Calculated properties

LAK predicts that interstitial H in a Pt(111)/m-HfO<sub>2</sub>(010)/Pt(111) stack (1.7 Å from the outermost atomic plane of the electrode at interface 1, 9.4×10¹³ cm⁻²) (remark: one site in one model; run without spin; not checked against measurements) has a defect formation energy, E<sub>F</sub> set by the metal electrode, μ from the total energy of the H<sub>2</sub> molecule of -0.14 eV. transition-state theory on optB88-vdW//r2SCAN+rVV10 gives the reaction OH* + Hacac → acac* + H2O (Hacac = acetylacetone (enol)) on native-oxide model for ruthenium consisting of a disordered RuO<sub>2</sub> layer on Ru(0001) with 3.8 OH per square nanometre (surface cell area 1.57 nm², p = 10 Pa) (remark: r2SCAN+rVV10 missed its lab check on sticking probabilities; an unconfirmed saddle; its electronic state is in doubt; one patch of a glass that a learned potential made; with estimated vibrations) a log10 of the net turnover frequency in s⁻¹ at 150 °C, neglecting competing reactions of 3.3, a log10 of the net turnover frequency in s⁻¹ at 250 °C, neglecting competing reactions of 2.4, a log10 of the net turnover frequency in s⁻¹ at 350 °C, neglecting competing reactions of 1.8 and a log10 of the net turnover frequency in s⁻¹ at 450 °C, neglecting competing reactions of 1.3. rev-vdW-DF2 predicts that SiHBr<sub>3</sub> adspecies on the Si termination of NbSi<sub>2</sub>(10-12) (remark: this method missed its lab check on binding energies; some starts fell apart, so it may be short-lived) has an adsorption Gibbs free energy ΔG<sub>ads</sub>(T, p) at T = 200 °C and p = 10 Pa, harmonic approximation of 0.79 eV, an adsorption Gibbs free energy ΔG<sub>ads</sub>(T, p) at T = 300 °C and p = 10 Pa, harmonic approximation of 1.05 eV and an adsorption Gibbs free energy ΔG<sub>ads</sub>(T, p) at T = 400 °C and p = 10 Pa, harmonic approximation of 1.29 eV. HSE06 predicts that the P<sub>O</sub> defect in beta-Ga<sub>2</sub>O<sub>3</sub> (charge 0, spin 1/2, on the O site with 3 Ga at a mean 1.91 Å, about Cs symmetry, nucleus: O with 4 Ga at 1.85 to 2.18 Å, 2.89 Å from the atom with the most spin) (remark: this charge is never the stable one) has a smallest-magnitude principal value of the ¹⁷O hyperfine tensor of -11.5 MHz, an intermediate-magnitude principal value of the ¹⁷O hyperfine tensor of -11.9 MHz, a ¹⁷O A-tensor eigenvalue of largest magnitude of -22.9 MHz and a core-polarization contribution to the ¹⁷O isotropic hyperfine coupling constant of 2.65 MHz. harmonic transition-state theory on r2SCAN+rVV10//rev-vdW-DF2 predicts that the reaction Mo(cyclo[C(CH2CH2)CHCHCHCH])(EtCp)* → Mo(EtCp)* + cyclo[C(CH2CH2)CHCHCHCH]* on Mo(110) (remark: the same calculation in rev-vdW-DF2 missed its lab check on barriers) has a 200 °C forward rate constant, log10(k/s⁻¹) of 4.8, a 300 °C forward rate constant, log10(k/s⁻¹) of 6.4, a 400 °C forward rate constant, log10(k/s⁻¹) of 7.5 and a log10 of the reverse reaction rate per site in s⁻¹ at unit coverages and 300 °C of 5.5. r2SCAN+rVV10 predicts that the band of the Si-O stretch of O bonded to Hf and Si (mixed with the Hf-O stretch of O bonded to Hf and Si; one mode per cell) at the reacting site before the step O-HfCl3* + N2H4 → O-HfCl2(NHNH2)* + HCl (earlier: HfCl4 binds at O-H and loses Cl as HCl) on α-cristobalite SiO2(101) with 4.9 single silanols per nm² (1.6 nm² cell) (remark: such values missed their lab check in r2SCAN+rVV10) has a harmonic vibrational wavenumber ν̃ of 1030 cm⁻¹ and an ω<sub>harm</sub> (D in place of H) of 1032 cm⁻¹. RPBE gives Si at the Σ9 (221)[1-10] symmetric tilt grain boundary in fcc Ir (1.13 solute atoms per nm²) (remark: the same calculation in r2SCAN missed its lab check) a ΔE<sub>seg</sub> of the lowest-energy segregation site vs. the most stable bulk Ir site (negative = favourable) of -0.67 eV. r2SCAN+rVV10 gives F<sub>2</sub> on Si(110) terminated by one H atom per surface Si atom (coverage 0.80 per nm², reacted: split into 2 × F (on Si), 1 F-F bond opened) a total Bader charge on the initial adsorbate atoms of -1.75 e and a vacuum level shift ΔE<sub>vac</sub> due to adsorption of 0.36 eV. HSE06 gives the Mg<sub>Zr</sub>–H<sub>i</sub> center in baddeleyite (ZrO<sub>2</sub>) (lowest-energy configuration for each charge state) (remark: the pair may not be bound; it may have changed its form; not checked against measurements) an E<sub>form</sub>(ε<sub>biax</sub> = -2%) − E<sub>form</sub>(ε<sub>biax</sub> = 0), (001) plane, q = -3, E<sub>F</sub> = E<sub>V</sub> of 364 meV. r2SCAN+rVV10 gives oxygen vacancy (V_O) close to the interface between amorphous HfO<sub>2</sub> and amorphous SiO<sub>2</sub> (5.4 Å into the amorphous SiO2 from interface 1, total charge 0, reaction: Si-Si + H2 → Si-H + H-Si) (remark: one path at one site in one model; the products have a lower arrangement; not checked against measurements) a back-reaction barrier, E<sub>b</sub>,rev of 1.71 eV and a ΔE<sub>rxn</sub> of 1.55 eV. ωB97M-V/SMD//B3LYP-D4 predicts that the reaction of F⁻ with the GeH(GeH<sub>3</sub>)<sub>2</sub>–H cluster model of Ge that breaks the Ge–H bond in water (4 extra explicit H2O, [etchant] = 1 M, direct route, no adduct) (remark: this method missed its lab check; ωB97M-V's barriers for Ge and SiGe are far above those from measured etch rates) has a gas-phase electronic contribution to the activation free energy at 25 °C of 76.0 kJ/mol, a continuum solvation component of the Gibbs free energy barrier at 25 °C of 45.7 kJ/mol, a ZPE correction to the activation free energy at 25 °C of -4.4 kJ/mol, a ΔH‡_thermal (25 °C, excl. ZPE) of 0.3 kJ/mol and a −TΔS contribution to ΔG‡ at 25 °C of 53.3 kJ/mol. PBEsol + dilute-defect thermodynamics predicts that Al on Ca's site in Al2Ca (Fd-3m) (remark: not checked against measurements) has an Arrhenius formation energy at 300 °C at exact stoichiometry of 1.33 eV, an apparent activation energy of defect formation at 300 °C for a 0.2 at.% Al excess of 0.00 eV and an apparent activation energy of defect formation at 300 °C for a 0.2 at.% Ca excess of 2.97 eV. PBEsol predicts that a cluster of 4 Co atoms on graphene (most stable structure located, not reacted with the substrate) (remark: the same calculation in r2SCAN+rVV10 missed its lab check) has an E<sub>b</sub> = [n E<sub>adatom</sub>/slab − E<sub>cluster</sub>/slab − (n − 1) E<sub>slab</sub>]/n of 1.38 eV, an E<sub>detach</sub> (one atom to an isolated adatom) of 2.08 eV, an energy per atom above the bulk-metal reference of 2.68 eV, an E<sub>b</sub> = (E<sub>slab</sub> + n E<sub>atom</sub> − E<sub>cluster</sub>/slab)/n of 3.14 eV and an energy cost of dividing into two surface-bound clusters with 2 and 2 atoms of 2.91 eV. r2SCAN predicts that a Ga atom (bonded to 4 O; 3.01 Å from the defect) at an O vacancy holding two H (charge 0; as two H on metals; the missing O was bonded to 2 Ga and 1 Zn; nearest metals Ga at 1.8 Å, Zn at 1.9 Å, Ga at 2.2 Å, Zn at 3.2 Å and Ga at 3.2 Å) in amorphous Ga-Zn oxide (Ga:Zn = 1:1) (remark: not checked against measurements; a learned potential made the glass; with the core hole its sign may differ) has an initial-state gallium 1s core-electron binding energy minus its mean value in the film without defects of 0.07 eV and an initial-state gallium 1s core-electron binding energy minus that of the same atom without the defect of -0.12 eV. HSE06 gives the V<sub>Sc</sub> defect in cubic Sc<sub>2</sub>O<sub>3</sub> (Ia-3, #206) (lowest-energy configuration for each charge state) (remark: not checked against measurements) a defect relaxation volume in charge state -3 at E<sub>F</sub> = E<sub>VBM</sub> of 10.5 Å^3, a ΔV<sub>rel</sub> (q = -3, E<sub>F</sub> = E<sub>C</sub>) of 6.6 Å^3, a change in formation energy per unit tensile biaxial strain in the (001) plane for charge state -3 with the Fermi level at the valence band maximum of -135 meV/%, a strain derivative of the defect formation energy for uniaxial stress along [110] (tensile strain positive), charge state -3, E<sub>F</sub> at the VBM, minimum over defect orientations of -85 meV/% and an upper limit over orientations of the formation energy vs. tensile strain slope, uniaxial stress along [110], charge -3, Fermi energy at the valence band edge of -18 meV/%. r2SCAN+rVV10//rev-vdW-DF2 gives the reaction Al(CH3)2* + CuCl* → Al(CH3)2Cl* + Cu* on Cu(111) (remark: this method puts whole depositions too far uphill) a reaction energy for separately adsorbed reactants and products of -0.12 eV. LAK on r2SCAN geometries gives an In atom (bonded to 5 O; 3.17 Å from the defect) at an O vacancy holding one H (charge -1; as H on metal; the missing O was bonded to 1 In, 1 Ga and 1 Zn; nearest metals Zn at 2.0 Å, In at 2.1 Å, Ga at 2.2 Å, Ga at 2.6 Å and Ga at 2.9 Å) in InGaZnO<sub>4</sub> in the amorphous phase (remark: such values missed their lab check, which had only other elements; a learned potential made the glass; it may ionize in a larger cell; metals trap two of the electrons, and in HSE06 such forms are almost never as stable as charge +1) a ¹¹⁵In nuclear quadrupole coupling constant (C_Q) of 260 MHz. HSE06 (partly with r2SCAN force constants) + T-matrix and Boltzmann transport predicts that the B<sub>Si</sub> defect in zinc blende GeSi (F-43m, #216) (ordered model, q = -1, n<sub>def</sub> = 1×10²⁰ cm⁻³, without phonon-carrier scattering) (remark: the same calculation in r2SCAN missed its lab check on dopants that give free carriers; the real, disordered material conducts heat much less well) has a lattice contribution to the thermal conductivity at 200 K of 156 W m-1 K-1, a lattice contribution to the thermal conductivity at 400 K of 79.9 W m-1 K-1 and a lattice contribution to the thermal conductivity at 600 K of 54.3 W m-1 K-1. ωB97M-V//r2SCAN+rVV10 predicts that BuNH2 adsorbed on bare α-MoO3(010) (associative (non-dissociative) adsorption at 0.77 nm⁻²) has an adsorption energy (negative if bound) of -0.47 eV. HSE06 gives Mo on Si's site in 4H-SiC (P63mc) (on the quasi-cubic site of Si, net spin 2 μB at charge 0 and 3 μB at charge -1) (remark: the spin is unsure; such barriers missed their lab check, and real ones can be far lower) a classical barrier for electron capture at charge state 0 (configuration-coordinate diagram) of 0.04 eV and a non-radiative electron-capture barrier by Marcus theory, starting from charge state 0 of 0.04 eV. r2SCAN gives B bound to the Al vacancy in cubic CoAl (Pm-3m, #221) (B coordinated by 8 Co and 6 Al) (remark: run without spin, though r2SCAN would give the crystal moments) a minimum B-Co distance of 2.33 Å, a minimum B-Al distance of 2.83 Å and an off-center displacement of B from the vacancy at the nearest ideal Al site of 0.00 Å. ωB97M-V//ωB97X-D3(BJ) predicts that Cl-atom loss on electron ionization of gaseous MoSCl<sub>4</sub> (products: MoSCl<sub>3</sub>⁺ + Cl + 2 e⁻) (remark: not checked against measurements) has a reaction threshold energy from thermochemistry at 0 K of 10.35 eV. r2SCAN-D4//ωB97X-D3(BJ) predicts that the gas-phase dissociation Te(tBu)F → TeF + tBu (remark: not checked against measurements) has an energy required to break the bond at T = 0 K of 1.89 eV. optB88-vdW//rev-vdW-DF2 gives the reaction CH3CH(C)NCHCNC(CH2)CH2* + O* → CH3CH(C)NCHCNC(CH)CH2* + OH* on Ni(111) (remark: the same calculation in rev-vdW-DF2 missed its lab check) an E<sub>TS</sub> − E<sub>IS</sub>, with the reactants adsorbed separately as the initial state of 1.81 eV. r2SCAN gives wurtzite GaN with Zn on 12.5% of the cation sites and Si on 12.5% of the cation sites (stress-free, one quasi-random Ga36Zn6Si6N48 cell, uniform polarization reversal through the layered hexagonal structure) (remark: the same calculation in r2SCAN+rVV10 missed its lab check; real films switch at far lower fields) an E<sub>c</sub>,int from the path's maximum slope, forward direction of 42.3 MV/cm and an intrinsic coercive field from max. dE/dP along the path, backward switching of 42.0 MV/cm. PBE0-D3(BJ)/SMD//B3LYP-D4 predicts that Si-H bond cleavage in Si(SiH<sub>3</sub>)<sub>3</sub>-H (Si cluster model) by aqueous H<sub>3</sub>PO<sub>4</sub> (3 extra explicit H2O, [etchant] = 1 M, direct route, no adduct) (remark: this method missed its lab check) has a Gibbs free energy barrier at 25 °C (largest rise from the reactants or any preceding minimum) of 111.5 kJ/mol and a log₁₀(k<sub>TST</sub>/s⁻¹) per bond (25 °C, [etchant] = 1 M) of -6.7. PBEsol predicts that Si-doped rutile TiO<sub>2</sub> (1 Si replacing Ti in 8 formula units) (monodomain epitaxial (001) film, misfit strain 0%, C2/m symmetry, a ≤ b in the ideal rutile setting, at 0 K and constant strain) (remark: the same calculation in r2SCAN+rVV10 missed its lab check; undoped rutile TiO2 comes out much too soft) has a minimum principal static relative permittivity of 76.0, a middle eigenvalue of ε<sub>static</sub> of 100 and a maximum static dielectric eigenvalue ε<sub>max</sub> of 151. B3LYP-D4/C-PCM with no outer waters gives the water-solvated cation C<sub>2</sub>H<sub>8</sub>NO⁺ (singlet, protonated at alcohol O and amine N; ligand, in any protonation state: ethanolamine) an O–H distance for the bond involving the most positive hydrogen atom of 0.969 Å and a zero-point vibrational energy of 294.3 kJ/mol. LAK on r2SCAN geometries predicts that an O atom (bonded to 1 In and 2 Ga; 2.97 Å from the defect) at an O vacancy (charge 0; the missing O was bonded to 1 In and 2 Ga; nearest metals Ga at 1.4 Å, In at 1.7 Å, Ga at 2.9 Å, Zn at 3.3 Å and Ga at 3.4 Å) in amorphous indium gallium zinc oxide with an atomic ratio of In:Ga:Zn = 1:2:1 (remark: such values missed their lab check; a learned potential made the glass) has an oxygen-17 quadrupolar coupling C_Q of 5.06 MHz. PBEsol + transition-state theory with r2SCAN vibrations predicts that the Mo vacancy on Al/Mo-terminated A15 Mo3Al(100) (bulk-truncated surface, most stable termination) (remark: the same calculation in r2SCAN missed its lab check on pure metals' adatoms; a lower path may exist; this ideal face wouldn't be stable in equilibrium) has a log₁₀[D/(cm² s⁻¹)] of the defect itself at 300 °C in the faster of two perpendicular surface directions of -14.1, a log10 of the surface mass-transport diffusion coefficient times surface layer thickness (δD_s, cm³/s) at 100 °C, faster of two perpendicular in-plane axes, stoichiometric crystal of -43.5, a log10 of the surface mass-transport diffusion coefficient times surface layer thickness (δD_s, cm³/s) at 300 °C, faster of two perpendicular in-plane axes, stoichiometric crystal of -31.4 and a log10 of the surface mass-transport diffusion coefficient times surface layer thickness (δD_s, cm³/s) at 400 °C, faster of two perpendicular in-plane axes, stoichiometric crystal of -28.0. CCSD(T)//ωB97X-D3(BJ) gives the gas-phase dissociative ionization e⁻ + C2F5 → C2F4⁺ + F + 2 e⁻ (parent molecule: pentafluoroethyl radical) (remark: not checked against measurements) a reaction threshold energy from thermochemistry at 0 K of 13.15 eV. HSE06 gives the Cu<sub>Y</sub> defect in cubic Y<sub>2</sub>O<sub>3</sub> (Ia-3, #206) (lowest-energy configuration for each charge state) (remark: the supercell may bias an open shell's anisotropy; its two charges lie on unlike sites or axes; not checked against measurements) a CTL (0/-1) referenced to the valence band edge, cell volume changed hydrostatically by -1.5% of 1.610 eV, a CTL (0/-1) referenced to the valence band edge, cell volume changed hydrostatically by +1.5% of 1.340 eV, a defect level (0/-1) above E<sub>v</sub> with -2% biaxial strain in the (001) plane, in the energetically preferred orientation of 1.620 eV, a defect level (0/-1) above E<sub>v</sub> with +2% biaxial strain in the (001) plane, in the energetically preferred orientation of 1.215 eV, a CTL (0/-1) from the valence band edge at -1% strain, [110] uniaxial loading, most favourable orientation of 1.480 eV and a CTL (0/-1) from the valence band edge at +1% strain, [110] uniaxial loading, most favourable orientation of 1.403 eV.